With r2SCAN, we obtain for a cadmium substitutional on copper (Cd<sub>Cu</sub>) (site 1 of 2) in copper nickel tin oxide (Cu<sub>2</sub>NiSnO<sub>4</sub>) [P2/m, monoclinic] (site fraction 1/8) a length of lattice vector a of 5.353 angstrom, a b-axis lattice constant of 3.158 angstrom, a cell length c of 6.116 angstrom, an avg. dopant–NN distance (2 neighbors) of 2.085 angstrom and a relative change in volume per atom of 2.149 %.
Calculations on Ge<sub>2</sub>Si [C222<sub>1</sub>, orthorhombic] with r2SCAN yield a length of lattice vector a of 8.275 angstrom, a b-axis lattice constant of 8.305 angstrom and a cell length c of 6.969 angstrom.